NiSi2, open [11-2] step on the (111) surface, fluorite structure, unreconstructed, terrace ending in a whole Si-Ni-Si layer, one layer high, from the vicinal (021) surface with terraces 3.8 Å wide, third lowest-energy edge termination in PBEsol at midway chemical potentials, whose least coordinated atom is Si with 4 neighbours, stoichiometric, for the Ni atom with 5 neighbours within 2.80 Å | DFT (PBEsol) | outward displacement from the bulk site (normal to the vicinal surface) -0.20 Å | mean change in its bond lengths from the bulk -3.2 % | centre of its occupied d states (relative to the Fermi level) -2.56 eV
AlRu (space group Pm-3m), (210) surface, 16.0 Å slab, relaxed in the 1×1 cell, cut between atomic planes 0.67 Å apart, with Ru outermost on one side and Al on the other, on the side cut with Ru outermost, for the Al atom 0.55 Å below the outermost atom | r2SCAN meta-GGA (remark: r2SCAN probably overstates the clean faces' magnetism) | outward displacement from the bulk site -0.05 Å | lateral displacement from the bulk site 0.03 Å | Bader charge 1.62 e | shortest Al-Ru distance 2.531 Å | atomic magnetic moment 0.04 μB